First-principles data

the aqueous cleavage of the Si-N bond of SiF3-N(SiH3)2 (a cluster model of silicon nitride) by HF2⁻ with NH4⁺, 3 further explicit waters, etchant at 1 mol/L, its parts already together, associative path
functional: PBE0-D3(BJ)/SMD//B3LYP-D4
remark: this method missed its lab check; rough, as its top isn't a saddle; ωB97M-V's Si-N barriers are far below those from measured etch rates
Gibbs energy barrier at 25 °C (largest rise from the reactants or any minimum reached first): 36.5 kJ/mol
log10 of the Eyring rate per bond in s⁻¹ (25 °C, 1 mol/L of preassociated etchant): 6.4

aqueous cleavage of the Si-N bond of Si(OPO(OH)2)(OH)2-NHSiH3 (a cluster model of nitride in phosphoric acid) by HF2⁻, 3 further explicit waters, etchant at 1 mol/L, associative path
functional: ωB97M-V/SMD//B3LYP-D4
remark: this method missed its lab check; ωB97M-V's Si-N barriers are far below those from measured etch rates
Gibbs energy barrier at 25 °C (largest rise from the reactants or any minimum reached first): 31.8 kJ/mol
log10 of the Eyring rate per bond in s⁻¹ (25 °C, 1 mol/L of etchant): 7.2

the aqueous cleavage of the Si-C bond of Si(CH2SiH3)2(OH)-CH2SiH3 (a cluster model of SiC or SiCO) by HF2⁻, 3 further explicit waters, etchant at 1 mol/L, associative path
functional: ωB97M-V/SMD//B3LYP-D4
remark: this method missed its lab check
Gibbs energy barrier at 25 °C (largest rise from the reactants or any minimum reached first): 154.8 kJ/mol
log10 of the Eyring rate per bond in s⁻¹ (25 °C, 1 mol/L of etchant): -14.3
log10 of the second-order Eyring rate constant per bond in L mol⁻¹ s⁻¹ (25 °C, dilute limit): -14.3

Ge-Si bond oxidation in SiGe (modeled as a GeH(SiH3)(OH)-SiH3 cluster) by peracetic acid (PAA) in aqueous solution, 3 further explicit waters, etchant at 1 mol/L, an alternative to the lowest path found, one-step oxidation
functional: r2SCAN-D4/SMD//B3LYP-D4
remark: this method missed its lab check; ωB97M-V's barriers for Ge and SiGe are far above those from measured etch rates
Gibbs energy barrier at 25 °C (largest rise from the reactants or any minimum reached first): 54.0 kJ/mol